Simulation summary

1. Pt(111), with a quarter layer of O in fcc hollows (2×2), etch step *Pt + *OH + HF(g) → *Pt-F + H2O(g) (HF turning OH into H2O; once the site has reacted with 1 HF), surface area of 1.07 nm² per cell: transition-state theory on rev-vdW-DF2//r2SCAN+rVV10 (remark: not checked against measurements; a lower path may exist; its electronic state is in doubt; the products lie above the transition state) log10 of the rate of crossing the barrier in s⁻¹ (from the gas at 1 Torr, per free site, 600 °C) 4.8, log10 of the rate constant of crossing the barrier in s⁻¹ (from the adsorbed state, 25 °C) 11.6, log10 of the rate constant of crossing the barrier in s⁻¹ (from the adsorbed state, 250 °C) 12.1, log10 of the rate constant of crossing the barrier in s⁻¹ (from the adsorbed state, 600 °C) 12.3
2. H/Si(111) at a coverage of one H on every top-layer Si atom, etch step (*Si)GeF3 + HF(g) → *SiH + GeF4(g) (HF breaking the last Ge-Si back bond), simulation cell of 1.15 nm²: transition-state theory on HSE06-D3(BJ)//r2SCAN+rVV10 with a ωB97M-V cluster correction (remark: r2SCAN+rVV10 missed its lab check on barriers; a lower path may exist) log10 of the rate of crossing the barrier in s⁻¹ (from the gas at 1 Torr, per free site, 25 °C) -30.1, log10 of the rate of crossing the barrier in s⁻¹ (from the gas at 1 Torr, per free site, 250 °C) -16.1, log10 of the rate of crossing the barrier in s⁻¹ (from the gas at 1 Torr, per free site, 600 °C) -8.5, log10 of the rate constant of crossing the barrier in s⁻¹ (from the adsorbed state, 25 °C) -25.4, log10 of the rate constant of crossing the barrier in s⁻¹ (from the adsorbed state, 250 °C) -9.5, log10 of the rate constant of crossing the barrier in s⁻¹ (from the adsorbed state, 600 °C) -1.0
3. fluorinated β-phase Ga2O3(010) with 11.6 F per square nanometre, ligand transfer F* + GeCl4 → Cl* + GeFCl3, which hands Cl to a top Ga atom (originally bonded to 3 F and 2 O), surface area of 1.37 nm² per cell: transition-state theory on ωB97M-V//r2SCAN+rVV10 (remark: r2SCAN+rVV10 missed its lab check on barriers; the products lie above the transition state; the surface is metastable, as it has a lower form) log10 of the rate of crossing the barrier in s⁻¹ (from the gas at 1 Torr, per free site, 150 °C) 2.6, log10 of the rate of crossing the barrier in s⁻¹ (from the gas at 1 Torr, per free site, 250 °C) 2.2, log10 of the rate of crossing the barrier in s⁻¹ (from the gas at 1 Torr, per free site, 350 °C) 1.9, log10 of the rate constant of crossing the barrier in s⁻¹ (from the adsorbed state, 150 °C) 6.2, log10 of the rate constant of crossing the barrier in s⁻¹ (from the adsorbed state, 250 °C) 7.4, log10 of the rate constant of crossing the barrier in s⁻¹ (from the adsorbed state, 350 °C) 8.2
4. otherwise H-covered Ge(110), reaction SnH4(g) → SnH3* + H* (dissociative adsorption) at two bonded surface atoms (bare Ge and bare Ge), 1.36 nm² cell: transition-state theory on HSE06-D3(BJ)//r2SCAN+rVV10 (remark: r2SCAN+rVV10 missed its lab check on barriers) log10 of the rate of crossing the barrier in s⁻¹ (from the gas at 1 Torr, per free site, 300 °C) 3.8, log10 of the rate of crossing the barrier in s⁻¹ (from the gas at 1 Torr, per free site, 400 °C) 3.6, log10 of the rate of crossing the barrier in s⁻¹ (from the gas at 1 Torr, per free site, 500 °C) 3.5, log10 of the rate constant of crossing the barrier in s⁻¹ (from the adsorbed state, 300 °C) 9.0, log10 of the rate constant of crossing the barrier in s⁻¹ (from the adsorbed state, 400 °C) 9.4, log10 of the rate constant of crossing the barrier in s⁻¹ (from the adsorbed state, 500 °C) 9.8